Calculated properties

Q: What does DD-r²SCANH+SOC give for InLi3Na2O4 [C2]?
A: The computed energy band gap is 4.03 eV.

Task: estimate the r²SCAN+D3(BJ) result for wurtzite AlN [P63mc] (+3.38% shear strain between [0001] and [11-20]).
Answer: static k value 8.1
When unstrained AlN (hexagonal, P63mc) is measured, the static permittivity is 8.5.

Task: estimate the r²SCAN+rVV10 result for Pb3S4Sb2Te2 [R-3m].
Answer: volumetric mass density 6.751 g/cm³, average nearest-neighbor distance 2.954 angstrom, unit-cell edge length a 4.180 angstrom, c 60.88 angstrom and Pb-site bond length averaged over the 6 nearest neighbours 2.963 angstrom

Q: What does DFT (r2SCAN) give for Be5Hf [P6/mmm]?
A: The phonon contribution to the basal-plane electrical resistivity at room temperature is 26.85 uOhm cm, the phonon-limited electrical resistivity ρc at room temperature is 27.51 uOhm cm, the electron-phonon coupling constant λ is 0.457 and the electronic MFP λe (T = 300 K) is 9.409 nm.